- rhombohedral BST50(11-23) in R3m: DFT-r2SCAN surface energy 1.1 J/m2
- cubic Hg3In2Te2O12(211) in Pn-3: r²SCAN+rVV10 (remark: may be polar) surface energy 1.3 J/m2
- monoclinic Mo9O23F8(110) in Cm: r²SCAN+U+rVV10 (remark: perhaps lowered by a distortion) surface energy 0.5 J/m2
- monoclinic Y2I2Cl(20-3) in C2/m: r²SCAN+rVV10 surface energy 0.1 J/m2
- Rb4Fe16GeTe19 in C2, (22-1) surface: DFT-r2SCAN surface energy 0.4 J/m2
- tetragonal LiCuI2(102) in I-42d: r²SCAN+rVV10 surface energy 0.2 J/m2
- kesterite Ag2CdSnSe4(101): r²SCAN+rVV10 surface energy 0.4 J/m2
- Mg14Cd7Zn14GeSe34 in Cm, (001) surface: DFT-r2SCAN surface energy 0.6 J/m2
- triclinic Mg15BeSnSi15As32(011) in P1: DFT-r2SCAN surface energy 0.7 J/m2
- rhombohedral La2Cu2Te(01-15) in R-3m: DFT-r2SCAN surface energy 0.7 J/m2
- monoclinic Li4WO5(111) in C2/c: DFT-r2SCAN surface energy 0.6 J/m2
- orthorhombic Pd3Ge(031) in Pnma: DFT-r2SCAN surface energy 1.5 J/m2
- Sc4ZrN5 in Cmmm, (100) surface: DFT-r2SCAN surface energy 1.4 J/m2
- orthorhombic hafnium(IV) nitride(111) in Pnma: DFT-r2SCAN surface energy 2.0 J/m2
- orthorhombic europium(II) metaborate(210) in Pccn: DFT-r2SCAN surface energy 0.6 J/m2
- Hf9Ta7N24 in P-1, (11-3) surface: DFT-r2SCAN surface energy 1.3 J/m2
- triclinic PbMg8Si7F48(101) in P1: DFT-r2SCAN (remark: may be polar) surface energy 0.6 J/m2
- hexagonal YTaN2(0001) in P63/mmc: DFT-r2SCAN surface energy 2.5 J/m2
- tetragonal Th4ZrAgIn2(001) in I4/mcm: DFT-r2SCAN surface energy 1.2 J/m2
- triclinic La3SnSb4S12(101) in P1: r²SCAN+rVV10 surface energy 0.5 J/m2
- tetragonal ZrNbC2(001) in I41/amd: DFT-r2SCAN surface energy 1.6 J/m2
- triclinic Al15Ti8IrO40(1-20) in P1: DFT-r2SCAN surface energy 1.3 J/m2
- monoclinic Hf13N12Te12(001) in P2/m: DFT-r2SCAN surface energy 0.3 J/m2
- monoclinic MgCd2BeS4(110) in Pc: DFT-r2SCAN surface energy 0.5 J/m2
- orthorhombic aluminum antimonate(120) in Pna21: r²SCAN+rVV10 surface energy 1.8 J/m2
- Al2GeSe in I-42d, (211) surface: r²SCAN+rVV10 surface energy 0.9 J/m2
- tetragonal GaSn2Bi(100) in I-42d: RPBE (remark: perhaps lowered by a distortion) surface energy 0.3 J/m2
- skutterudite Co2Ge3S3(10-11), no spin: DFT-r2SCAN surface energy 1.0 J/m2
- WReB4 in Pmma, (010) surface: DFT-r2SCAN surface energy 3.8 J/m2
- GaZr4P2Te4 in P2/m, (001) surface: DFT-r2SCAN surface energy 0.1 J/m2
- α-vanadium(IV) oxide sulfate(001) in P4/n: r²SCAN+U surface energy 0.1 J/m2
- YCdAsSe in P3m1, (01-13) surface: r²SCAN+rVV10 surface energy 0.7 J/m2